{"formula": "Nb6Cu7", "sg": "No. 166", "xc": "PBEsol", "N(E) within ~0.4 eV of EF [states/eV per atom]": 0.985, "Hill shear modulus [GPa]": 76.45, "polycrystalline Young's modulus (Hill) [GPa]": 201.7, "elastic modulus C11 [GPa]": 285.3, "elastic modulus C12 [GPa]": 144.7, "elastic modulus C13 [GPa]": 124.8}
{"formula": "C6H12AgN2O8", "sg": "P-1", "xc": "LDA", "N(E) within ~0.4 eV of EF [states/eV per atom]": 0.097}
{"formula": "LaCe2Sn3Bi6", "sg": "No. 12", "xc": "HSE06", "N(E) within ~0.4 eV of EF [states/eV per atom]": 0.717}
{"formula": "NbW", "sg": "No. 141", "xc": "PBEsol", "N(E) within ~0.4 eV of EF [states/eV per atom]": 0.691}
{"formula": "Sc2IrNi2Pt", "sg": "No. 15", "case": "applied [001]–[010] shear of +3.38%", "xc": "vdW-DF-C09", "N(E) within ~0.4 eV of EF [states/eV per atom]": 0.866}
{"formula": "BaCa3Rh6Cu2", "sg": "R3m", "case": "on the lattice of BaCa3Pt6Cu2", "xc": "r2SCAN+rVV10", "N(E) within ~0.4 eV of EF [states/eV per atom]": 0.862}
{"formula": "GaBi5", "sg": "C2/c", "case": "at 6 GPa", "xc": "PBEsol+D3(BJ)", "N(E) within ~0.4 eV of EF [states/eV per atom]": 0.507}
{"formula": "BiO2", "sg": "No. 136", "case": "relaxed from the rutile structure", "xc": "PBEsol", "N(E) within ~0.4 eV of EF [states/eV per atom]": 0.362}
{"formula": "Ba2CoAuN2", "sg": "No. 47", "xc": "AM05", "N(E) within ~0.4 eV of EF [states/eV per atom]": 0.657, "largest single-site spin moment (m_max) [μB]": 0.952}
{"formula": "Zr2TiCo3Cu6", "sg": "No. 69", "xc": "MS-PBEl", "N(E) within ~0.4 eV of EF [states/eV per atom]": 0.391}
{"formula": "La2ScNi9", "sg": "R-3m", "case": "on the lattice of La2YNi9", "xc": "r2SCAN", "N(E) within ~0.4 eV of EF [states/eV per atom]": 0.967}
{"formula": "FeZn13", "sg": "No. 12", "case": "biaxial ε∥ = -1.2%, (001) plane", "xc": "HSE06", "N(E) within ~0.4 eV of EF [states/eV per atom]": 0.208}
{"formula": "Hf2SiNi4Ge4", "sg": "No. 71", "xc": "AM05", "N(E) within ~0.4 eV of EF [states/eV per atom]": 0.457}
{"formula": "Sr4Pd8Bi3Sb", "sg": "No. 42", "xc": "r2SCAN-L", "N(E) within ~0.4 eV of EF [states/eV per atom]": 0.463}
{"formula": "Zr10CrW", "sg": "No. 2", "case": "biaxial ε∥ = +1.6%, (001) plane", "xc": "r2SCAN+SOC", "N(E) within ~0.4 eV of EF [states/eV per atom]": 1.289}
{"formula": "NiSiP2", "sg": "R3m", "xc": "r2SCAN", "N(E) within ~0.4 eV of EF [states/eV per atom]": 0.379, "energy relative to the P-4m2 ordering [meV per atom]": 29.55}
{"formula": "Ru12AlSi3", "sg": "No. 123", "xc": "r2SCAN", "N(E) within ~0.4 eV of EF [states/eV per atom]": 1.388}
{"formula": "BaLuP2O8", "sg": "No. 164", "xc": "HSE06", "N(E) within ~0.4 eV of EF [states/eV per atom]": 0.638}
{"formula": "Cu10AlIn", "sg": "P-62m", "xc": "LAK", "N(E) within ~0.4 eV of EF [states/eV per atom]": 0.267}
{"formula": "Ag6BiSbTe4Se4", "sg": "P1", "xc": "LDA", "N(E) within ~0.4 eV of EF [states/eV per atom]": 0.462}
{"formula": "TaWMo2Se8", "sg": "No. 187", "case": "biaxial ε∥ = -3%, (0001) plane", "xc": "GFN1-xTB (tight binding)", "remark": "doubtful: it relaxed to a cell whose proportions differ from the given one's by over 8%", "N(E) within ~0.4 eV of EF [states/eV per atom]": 0.426, "elastic strain energy [meV per atom]": 19.50, "mean biaxial stress (tension positive) [GPa]": -5.526}
{"formula": "MnFe14Si", "sg": "No. 65", "case": "uniaxially strained by +0.75% along [100]", "xc": "SOGGA", "N(E) within ~0.4 eV of EF [states/eV per atom]": 1.010, "spin polarisation of the electronic states near the Fermi level [%]": 27.40, "largest single-site spin moment (m_max) [μB]": 2.264}
{"formula": "Pt2Zn4GaSi", "sg": "No. 187", "xc": "r2SCAN", "N(E) within ~0.4 eV of EF [states/eV per atom]": 0.157}
{"formula": "Sr2CaMgCu4Sb4", "sg": "No. 12", "xc": "PBEsol", "N(E) within ~0.4 eV of EF [states/eV per atom]": 0.115}